Zr5Sn in Cmmm, No. 65; LDA; mean atomic volume: 21 Å3/atom
Ba3La in Cmmm, No. 65; r2SCAN (remark: without LO-TO splitting); highest phonon wavenumber at q = 0 (without LO–TO splitting): 75 cm-1
AlB2N3 in Cmc21, at 12 GPa; G0W0+BSE; binding energy E_bind of the lowest momentum-direct exciton: 0.503 eV; refractive index at 589 nm including excitonic effects: 2.135
TaHfSi2P2 in P4mm, No. 99; PBEsol; formation energy per atom: -0.8 eV/atom
CaIrPtSi2 in I-4m2, No. 119; r2SCAN; density: 9.579 g/cc; mean nearest-neighbour distance: 2.562 Å; lattice parameter along the a axis: 4.053 Å; unit-cell parameter c: 10.20 Å; mean bond length between the Ir site and its 4 nearest neighbours: 2.424 Å
BaLuO6Br in P312, No. 149; PBEsol+D3; calculated electronic band gap: 0.6 eV
BaMgIn2 in Fm-3m; LDA; longitudinal wave speed cL in a polycrystal: 2.781 km s⁻¹; polycrystalline transverse sound velocity: 0.879 km s⁻¹; Debye characteristic temperature from elastic data: 98.66 K
KLa2FeO6 in R-3, No. 148; r2SCANh; largest on-site spin moment: 2.687 μ_B